compound  space group  theory  heat of formation [eV/atom]
Pt$_{3}$Ag$_{2}$Au$_{4}$  Cm, No. 8  r2SCAN meta-GGA  0.03